Computed values

Formula, Space group, Functional, Remark, net spin moment [Bohr magnetons per atom]
TiNbNi₂, Pmmn, r²SCAN, -, 0.00
AuAlWO₆, P-1, r²SCAN, -, 0.00
GaSn3As5, P-4, r²SCAN+rVV10, -, 0.00
MgNi5As4, I41md, r²SCAN+rVV10, -, 0.00
Co₃B₂, P4/mbm, r²SCAN, -, 0.80
In₅Ge₃, P2₁/c, r²SCAN, -, 0.00
Li₁₁Nb₁₂O₃₆, P1, r²SCAN, the magnetic order is undecided, 0.02
AuSnBO4, P1, r²SCAN+rVV10, the magnetic order is undecided, 0.01
Nd₄Al₂O₉, P2₁/c, r²SCAN, 4f moments left out, 0.00
Fe₃CoAl₄, Cmmm, r²SCAN, -, 0.00
CsAgF₆, R-3, r²SCANh, -, 0.00
B2 ScPt, -, r²SCAN, -, 0.00
SrSc2O2, P4/nmm, r²SCAN, the magnetic order is undecided, 0.03
Hf₂Ge, I4/mcm, r²SCAN, -, 0.00
La5YGe4, P21/m, r²SCAN, the magnetic order is undecided, 0.00
BeScON, Pca2₁, r²SCAN, -, 0.00